Simulation summary

We ran rev-vdW-DF2 on the splitting of surface-bound N2H4 into surface-bound NH2NH and H on the molybdenum (110) surface already carrying 1.7 cyclopentadienyl ligands per square nanometer (1.75 nm² of surface per periodic cell) (remark: not checked against measurements) and found that its reaction energy (each species adsorbed separately) is -1.30 eV.
When one H2 molecule in SiO2 with an amorphous structure (most stable site in a single supercell, center 3.06 Å from the nearest unperturbed host atom, shortest guest–host distance d(H–O) = 2.78 Å) is calculated with r2SCAN on r2SCAN+rVV10 geometries (remark: not checked against measurements; a learned potential made the glass), the solution energy (from the free gas, negative if bound) is -0.05 eV.
We ran r2SCAN+rVV10 on monoclinic (P21/c) HfO2 with Al on 12.5% of the cation sites and compensating vacancies on 3.12% of the O sites, with the dopants clustered on neighbouring sites (supercell of Hf28Al4O62, σ_ij = 0 for all components) and found that its density is 9.441 g/cm³ and its effective polar phonon frequency is 346 cm-1.
When the Σ43 (335)[1-10] symmetric tilt grain boundary in rock-salt TiC is calculated with DFT (PBEsol) (remark: not checked against measurements), the work of separation is 5.43 J/m².
We ran r2SCAN + T-matrix and Boltzmann transport on La on In's site in zinc-blende InP [F-43m] (neutral) (remark: this method missed its lab check) and found that its threshold defect concentration (lowering the lattice thermal conductivity at 300 K by 10%) is 6.7e+17 cm⁻³ and its threshold defect concentration (lowering the lattice thermal conductivity at 300 K by 50%) is 2.2e+19 cm⁻³.
We ran HSE06 hybrid DFT on Au_Ga in β-gallium oxide [C2/m, no. 12] (energetically preferred configuration in each charge state) (remark: not checked against measurements) and found that its relaxation volume (charge +2, Fermi level at the valence band top) is 4.2 Å³, its relaxation volume (charge +2, Fermi level at the conduction band bottom) is 19.0 Å³, its slope of the formation energy with tensile biaxial strain in the (001) plane (charge +2, Fermi level at the valence band top) is -59 meV/% and its slope of the formation energy with tensile strain under uniaxial stress along [100] (charge +2, Fermi level at the valence band top) is 11 meV/%.
We ran rev-vdW-DF2 on an ordered monolayer of the thiol C18H38S (R-SH → RS* + ½ H2, R = octadecyl) on bare Pt(111) substrate (packing density 5 molecules/nm², 1 per supercell) (remark: this kind of calculation missed its lab check; such changes were mostly too negative) and found that its change in work function on coating is -2.47 eV.
We ran CCSD(T)//ωB97X-D3(BJ) on the gas-phase dissociative electron attachment e⁻ + Ga(allyl)Me2 → Ga(allyl)Me + CH3⁻ (remark: not checked against measurements) and found that its thermochemical threshold energy at 0 K is 3.17 eV.
We ran optB86b-vdW on r2SCAN geometries on interstitial cobalt diffusion in hexagonal hafnium [P63/mmc, no. 194] (remark: the same calculation in r2SCAN missed its lab check; a lower path may be missing) and found that its energy of the highest saddle above the substitutional guest is 0.59 eV.
When a two-atom system of uncharged Fe and Cs in free space (state: lowest found, energy reference: free atoms) is calculated with scalar-relativistic r2SCAN (remark: not checked against measurements), the interaction energy (1.3 Å apart) is 41.28 eV, the interaction energy (1.4 Å apart) is 26.60 eV, the interaction energy (1.5 Å apart) is 17.11 eV, the interaction energy (1.6 Å apart) is 10.96 eV, the interaction energy (1.8 Å apart) is 4.568 eV and the interaction energy (2 Å apart) is 1.826 eV.
We ran CCSD(T)//ωB97X-D3(BJ) on the gas-phase dissociative electron attachment e⁻ + MoO2S → MoOS + O⁻ (remark: not checked against measurements; some of this molecule's thresholds have a large triples correction) and found that its thermochemical threshold energy at 0 K is 4.54 eV.
We ran RPBE on r2SCAN+rVV10 geometries on a shorted capacitor of wurtzite AlN (0001) between Nb(110) electrodes (8 cation planes thick, bcc Nb strained to fit the film, abrupt single-domain model) (remark: the same calculation in HSE06 missed its lab check) and found that its electron barrier (interface that the polarization points away from) is 1.87 eV, its electron barrier (interface that the polarization points toward) is 2.35 eV, its hole barrier (interface that the polarization points away from) is 2.49 eV and its hole barrier (interface that the polarization points toward) is 2.00 eV.
We ran ωB97M-V without VV10//ωB97X-D3(BJ) on gaseous AuMe3 (name: trimethylgold) and found that its dipole moment is 0.68 D.
We ran RPBE on r2SCAN+rVV10 geometries on an orthorhombic (Pca2_1) Hf0.5Zr0.5O2(001) ferroelectric capacitor with W(110) electrodes at zero bias (8 cation monolayers of ordered alloy, misfit taken up by straining the bcc W, abrupt interfaces, no domain walls, 1/2 ML of H added at the top interface (ML = one per outermost cation), upward polarization referred to cubic fluorite) (remark: not checked against measurements) and found that its shift of the top interface's electron barrier from the stoichiometric interface's is -0.13 eV.
We ran ωB97M-V//ωB97X-D3(BJ) on the gas-phase ion-pair formation e⁻ + ZnBr2 → ZnBr⁺ + Br⁻ + e⁻ (remark: not checked against measurements) and found that its thermochemical threshold energy at 0 K is 9.19 eV.
When loss of a C atom from CCN* to the Co/Si-terminated CoSi(100) surface, leaving CN* + C* is calculated with rev-vdW-DF2 (remark: this method missed its lab check), the activation barrier from the adsorbed reactant is 1.71 eV.